DFT results

When gaseous CdCl⁺ (singlet, cation of: cadmium monochloride) is calculated with ωB97X-D3(BJ), the Hirshfeld charge of the cadmium atom is 1.10 e and the Hirshfeld charge of the chlorine atom is -0.10 e.

We ran ωB97X-D3(BJ) on gaseous CdI2⁺ (doublet, cation of: cadmium diiodide) and found that its Hirshfeld charge of the cadmium atom is 0.60 e, its lowest I Hirshfeld atomic charge is -0.04 e, its maximum Hirshfeld atomic charge q<sub>max</sub>(I) is 0.45 e, its spin population (Hirshfeld) of the cadmium atom is 0.02, its minimum Hirshfeld spin population on any I atom is 0.01 and its highest iodine atomic spin population (Hirshfeld) is 0.97.

We ran ωB97X-D3(BJ) on gaseous CdBr2⁺ (doublet, cation of: cadmium dibromide) and found that its Hirshfeld charge of the cadmium atom is 0.71 e, its lowest Br Hirshfeld atomic charge is -0.11 e, its maximum Hirshfeld atomic charge q<sub>max</sub>(Br) is 0.39 e, its spin population (Hirshfeld) of the cadmium atom is 0.02, its minimum Hirshfeld spin population on any Br atom is 0.01 and its highest bromine atomic spin population (Hirshfeld) is 0.97.

We ran ωB97X-D3(BJ) on gaseous CdH (name: cadmium monohydride) and found that its Hirshfeld charge of the cadmium atom is 0.16 e, its Hirshfeld charge of the hydrogen atom is -0.16 e, its spin population (Hirshfeld) of the cadmium atom is 0.76 and its spin population (Hirshfeld) of the hydrogen atom is 0.24.

We ran ωB97X-D3(BJ) on gaseous Cd(OH)⁻ (singlet, anion of: hydroxocadmium) and found that its Hirshfeld charge of the cadmium atom is -0.41 e and its charge on the hydroxy group from Hirshfeld population analysis is -0.59 e.

We ran ωB97X-D3(BJ) on gaseous Cd(OH)2⁺ (doublet, cation of: dihydroxocadmium) and found that its Hirshfeld charge of the cadmium atom is 0.91 e, its least positive Hirshfeld partial charge on a hydroxide ligand is -0.19 e, its max. Hirshfeld charge per OH ligand is 0.28 e, its spin population (Hirshfeld) of the cadmium atom is 0.02, its lowest spin population of any hydroxido ligand from Hirshfeld analysis is 0.01 and its highest hydroxo-ligand spin population (Hirshfeld) is 0.97.

We ran ωB97X-D3(BJ) on gaseous CdI (name: cadmium monoiodide) and found that its Hirshfeld charge of the cadmium atom is 0.30 e, its Hirshfeld charge of the iodine atom is -0.30 e, its spin population (Hirshfeld) of the cadmium atom is 0.77 and its spin population (Hirshfeld) of the iodine atom is 0.23.